Simulation summary

[r2SCAN] ordered LiGaSe0.5Te1.5 (space group No. 5): mean distance from the Li site to its 4 nearest neighbours = 2.716 Å
[r2SCAN] MgLi2SnSSe3 (space group No. 8): mean distance from the Li site to its 4 nearest neighbours = 2.509 Å
[r2SCAN] ordered LiAlSe1.5Te0.5 (space group No. 5): mean distance from the Li site to its 4 nearest neighbours = 2.620 Å
[HSE06] Li2SiSe3 (space group No. 9): mean distance from the Li site to its 4 nearest neighbours = 2.573 Å